| compound | case | theory | remark | result |
|---|---|---|---|---|
| α-cristobalite SiO2(101) with 4.9 Q³ silanols/nm² | N atom (in C5H15N2O3Sn; bonded to 2 C and Sn; accepting an H bond from O; one of 2 alike) of the adsorbed product of the step O-SnMe(NMe2)2* + O3 → O-Sn(NMe2)2(OOOMe)* (earlier: SnMe(NMe2)3 binds at O-H and loses NMe2 as HNMe2), coverage = 0.61/nm2 | r²SCAN+rVV10 | the product may have lower forms | internuclear distance of the nitrogen-carbon bond 1.47 Å; internuclear distance of the nitrogen-tin bond 2.06 Å; accepted H-bond length (H···acceptor, O donor) 1.64 Å; height h above the top non-H atom of the adsorbate-free slab 1.9 Å |
| Ge(100)-2×1 surface saturated with H–Ge–Ge–OH dimers, all oriented the same way within a row | N atom (in C8H25HfN4; bonded to 2 C and Hf; one of 2 alike) of reacted Hf(NMe2)4 (turned into C8H26HfN4O (with H2O from the slab, on Ge and O)), coverage = 0.78/nm2 | r²SCAN+rVV10 | other products may be lower | internuclear distance of the nitrogen-carbon bond 1.45 Å; internuclear distance of the nitrogen-hafnium bond 2.12 Å; height h above the top non-H atom of the adsorbate-free slab 2.3 Å |
| clean Ru(0001) | N atom (bonded to 2 C and Hf) of intact adsorbed Hf(NEt2)4, coverage = 0.63/nm2 | r²SCAN+rVV10 | - | internuclear distance of the nitrogen-carbon bond 1.46 Å; internuclear distance of the nitrogen-hafnium bond 2.13 Å; height h above the top non-H atom of the adsorbate-free slab 4.7 Å |
| Si(100)-p(2×2) (clean, buckled dimers) | N atom (in C2H6N; bonded to 2 C, and to Si of the surface) of the adsorbed product of the step Ti(NMe2)4 → Ti(NMe2)3* + NMe2*, coverage = 0.85/nm2 | r²SCAN+rVV10 | the product may have lower forms | internuclear distance of the nitrogen-carbon bond 1.45 Å; adsorbate–substrate bond distance d(N–Si) 1.74 Å; height h above the top non-H atom of the adsorbate-free slab 1.4 Å |
| β-Si3N4 (0001) facet functionalized with NH2 at 6.0/nm² and NH at 6.0/nm² | N atom (in a molecule with no bond to the surface; bonded to 2 C and Hf; accepting an H bond from N; one of 4 alike) of intact adsorbed Hf(NMe2)4, coverage = 0.67/nm2 | r²SCAN+rVV10 | - | internuclear distance of the nitrogen-carbon bond 1.45 Å; internuclear distance of the nitrogen-hafnium bond 2.04 Å; accepted H-bond length (H···acceptor, N donor) 2.34 Å; height h above the top non-H atom of the adsorbate-free slab 3.0 Å |
| clean Pd(111) | N atom (bonded to 2 C and Si, and to Pd of the surface; one of 2 alike) of intact adsorbed SiMe2(NMe2)2, coverage = 0.95/nm2 | r²SCAN+rVV10 | - | internuclear distance of the nitrogen-carbon bond 1.48 Å; internuclear distance of the nitrogen-silicon bond 1.79 Å; adsorbate–substrate bond distance d(N–Pd) 2.28 Å; height h above the top non-H atom of the adsorbate-free slab 2.4 Å |
| hydroxylated monoclinic ZrO2(-111), with 4.5 bridging OH per nm² | N atom (bonded to 2 C and Zr; one of 2 alike) of intact adsorbed Zr(NEtMe)4, coverage 0.75 per nm² | r²SCAN+rVV10 | a bond of the surface opens | internuclear distance of the nitrogen-carbon bond 1.45 Å; internuclear distance of the nitrogen-zirconium bond 2.09 Å; height h above the top non-H atom of the adsorbate-free slab 3.5 Å |
| fluorinated monoclinic HfO2(001), with 7.6 bridging F per nm² | N atom (bonded to 2 C and Hf, and to Hf of the surface; one of 2 alike) of intact adsorbed Hf(NMe2)4, coverage 0.95 per nm² | r²SCAN+rVV10 | one of several forms of this termination; the surface is metastable, as it has a lower form | internuclear distance of the nitrogen-carbon bond 1.47 Å; internuclear distance of the nitrogen-hafnium bond 2.31 Å; adsorbate–substrate bond distance d(N–Hf) 2.25 Å; height h above the top non-H atom of the adsorbate-free slab 1.2 Å |